Calculated properties

HSE06 on r2SCAN geometries predicts that an O atom (bonded to 1 In and 2 Ga at 1.79 to 2.13 Å) in InGaZnO4 in the amorphous state (defect-free, quenched sample 4) (remark: such values missed their lab check; a learned potential made the glass) has a ¹⁷O quadrupole coupling C_Q (eQV_zz/h) of -4.43 MHz.